First-principles data

Formula, Space group, System, Theory, Remark, Result
SnWMoS6, Cm, +2% strain applied along the [010] axis, SCAN+rVV10, -, calculated bandgap energy 0.51 eV
Zr2SnS2Se4, P3m1, -1.2% strain applied along the [11-20] axis, rVV10, without LO-TO splitting, highest optical phonon frequency at Γ 307 cm-1
V2Au, C2/m, -, r2SCAN, -, a-axis length 9.364 Å; lattice constant b 3.171 Å; lattice parameter c 6.196 Å; crystal density 11.32 g/cc; mean nearest-neighbour distance 2.552 Å; lattice angle β of the conventional cell 107.6 deg
GeSiO4, Cmmm, +0.8% biaxial strain in the (010) plane, PBEsol, -, average volume per atom 8.7 Å³ per atom
RuCoAl, Cmcm, ε_biax = -1.6% in the (001) plane, PET-OMat-S (machine-learned potential), without LO-TO splitting, highest optical phonon frequency at Γ 392 cm-1
ordered Mg0.2Zn0.8S0.6Te0.4, I-4m2, -, PBEsol, -, wavenumber of the lowest-lying optical phonon at the Brillouin zone centre (negative if imaginary) 33.50 cm-1
RaAlInTe4, I222, -, r2SCAN, -, wavenumber of the lowest-lying optical phonon at the Brillouin zone centre (negative if imaginary) 24.75 cm-1
MoMnAl, I4mm, -, MACE-MPA-0 (machine-learned potential), -, bulk modulus B_0 195 GPa